DFT results

## CN2O2Yb2 (P-3m1)
DFT (r2SCAN) results
d_NN(C–N): 1.23 Å
d_NN(Yb–O): 2.19 Å